TASK predicts that oxygen interstitial near the interface between orthorhombic Hf0.5Zr0.5O2(100) and amorphous SiO2 (5.6 Å into the orthorhombic Hf0.5Zr0.5O2 from interface 2, bonded to 2 Hf + 1 O at charge 0, bonded to 2 Hf + 1 Zr at charge -2) (remark: one site in one model; a metastable level in HSE06; the same calculation in HSE06 missed its lab check) has an ε(0/-1) above the valence band of orthorhombic-phase Hf0.5Zr0.5O2 of 2.01 eV and an ε(-1/-2) above the valence band of orthorhombic-phase Hf0.5Zr0.5O2 of 1.12 eV.